Computed values

| Crystal | Space group | System | Theory | Result | measured |
|---|---|---|---|---|---|
| PdSnSe₂ | C2/m, #12 | - | r2SCAN+rVV10 | volume 23 Å³ per atom | - |
| thallium(I) sulfide | R3̄m, #166 | NM calculation | r2SCAN+rVV10 | density 8.14 g/cm³; cohesive energy 3.00 eV/atom; states at Fermi level 0.044 per eV per atom | Tl2S (R-3): density 8.5 g/cm³, cohesive energy 2.52 eV per atom (heats of formation) |
| Na₃MoN₃ | Cc, #9 | - | HSE | calculated least direct gap 2.52 eV; calculated band gap with spin-orbit coupling 2.51 eV | - |
| Ba₃Sc₂O₆ | I4/mmm, #139 | - | G0W0@r2SCAN, before the exciton | calculated band gap by G0W0, before the exciton 3.80 eV | - |
| BaZnSnS4 | Fdd2 | - | HSE | calculated least direct gap 3.40 eV; calculated band gap with spin-orbit coupling 3.38 eV | band gap 3.25 eV (orthorhombic) |
| (112)-oriented MoFeSi surface | Pnma, #62 | - | r²SCAN | surface energy 2.2 J/m² | - |
| (111)-oriented MnIr₇ surface | Fm3̄m, #225 | - | r²SCAN | surface energy 2.4 J/m² | - |
| Ta5Pd2 | I4/mmm | - | r²SCAN | magnetic moment 0.0 μB per atom | - |
| Zr7W(P2O7)8 | P-1 | - | PBE0 | density 3.08 g/cm³; energy above competing phases 8 meV/atom | - |
| silver dimolybdate | P1̄, #2 | V_O[0], O-rich regime | r²SCAN | formation energy 3.5 eV | - |
| Zr₂GaSb₃ | P4̄m2, #115 | - | r2SCAN+rVV10 | volume 22 Å³ per atom | - |
| Cd₁₆CTe₁₆ | C2, #5 | NM calculation | r2SCAN+rVV10 | density 5.75 g/cm³; cohesive energy 2.43 eV/atom | - |
| Sc₃GaC₃ | Pmma, #51 | - | r2SCAN+rVV10 | bulk modulus 106 GPa | - |
| LiSr₁₇Cu₁₈P₁₈ | P3m1, #156 | - | HSE | volume 21 Å³ per atom | - |
| In₃AsTeSe₂ | Cm, #8 | - | r2SCAN+rVV10 | volume 31 Å³ per atom | - |
| La₅Nb₂O₁₂ | C2/m, #12 | - | r²SCAN | bulk modulus 141 GPa | - |
| Ti₉SnO₂₀ | C2/m, #12 | Ta_Ti | r2SCAN, against HSE06's band edges | defect's donor level, below the conduction-band bottom 0.23 eV; defect's deepest level, from the nearer band edge 0.23 eV | - |
| Ruddlesden-Popper Sr2TiO4 | I4/mmm | - | r2SCAN+rVV10 | bulk modulus 144 GPa | - |
| layered perovskite calcium pyroniobate | P2₁, #4 | - | HSE | calculated least direct gap 4.70 eV; density 4.49 g/cm³; energy above competing phases -20 meV/atom | density 4.39 g/cm³ |
| Pd₁₃Te₃ | Fd3̄m, #227 | - | r²SCAN | magnetic moment 0.0 μB per atom | - |
| (310)-oriented columbite-type cadmium metavanadate surface | - | - | r2SCAN+rVV10 | surface energy 0.9 J/m² | - |
| copper metasilicate | Pmma, #51 | V_O[0], O-rich regime | r²SCAN | formation energy 4.6 eV | - |
| (001)-oriented ZrTa₂N surface | P4/nmm, #129 | - | r²SCAN | work function 2.9 eV | - |
| RbMn₄Se₈ | R3̄m, #166 | - | r2SCAN+U | density 3.92 g/cm³; energy above competing phases 107 meV/atom; states at Fermi level 0.49 per eV per atom | - |